At the PBEsol level, the band of the C-C stretch of CH bonded to two C, Pt and Ru (mixed with the bend of CH bonded to two C, Pt and Ru; the lower in wavenumber of 2 such; 2 modes per cell) at the reacting site after the step Pt(MeCp)Me3 → C9H15Pt* + H* (Pt(MeCp)Me3 dissociates at a C-H bond of the ring's methyl) on pristine Ru(0001) (1.0 nm² per periodic cell) (remark: not checked against measurements; the product may have lower forms) shows an IR band intensity per simulation cell (electric field along the surface normal) of 3.8 km/mol.
According to r²SCAN+rVV10, zincblende ZnO with 4.17% Co cation substitution (cell and ions relaxed to zero stress, single Zn46Co2O48 SQS cell) has a mean atomic charge of Zn from Bader analysis of 1.28 e, a mean atomic charge of Co from Bader analysis of 1.28 e and a mean atomic charge of O from Bader analysis of -1.28 e.
According to r²SCAN+rVV10//rev-vdW-DF2, the elementary step CH3* → CH2* + H* on the Si-precovered (15.8 per nm²) Si-terminated PtSi(011) surface, axes b < a < c (slab cell with a surface area of 1.58 nm²) (remark: the same calculation in rev-vdW-DF2 missed its lab check on clean surfaces' barriers; the surface itself rearranges; the layer rearranges into a lower form than its reference; an adsorbed state may be short-lived; the barrier may be too high, as the path starts above the reactants' lowest state; the search may have missed a lower arrangement of the layer) has a reverse activation barrier from the separately adsorbed products of 2.24 eV.
At the r²SCAN level, the bound O–vacancy pair, with the vacancy on the N site, in trigonal divanadium nitride in P-31m (energetically most favorable N site, O adjacent to 6 V) (remark: rough, from a coarse k-mesh) shows a relaxation volume of 0.2 Å³.